cubic SnWO4: theory against experiment

Band gap: calculated: AM05 3.60 eV; r2SCANh 4.68 eV; DFT (LDA) 3.60 eV; ωB97X 9.53 eV; QSGW with the vertex 6.21 eV; r2SCAN+rVV10 3.84 eV; DFT-r2SCAN 3.97 eV; DD-RSH-CAM with spin-orbit coupling 5.58 eV; r2SCAN+U+rVV10 3.91 eV; TASK 4.28 eV; optB86b-vdW 3.59 eV; PBE0 5.70 eV; DFT-PBEsol 3.62 eV; DFT-HSE06 4.72 eV | experiment: 2.6 eV (β, cubic)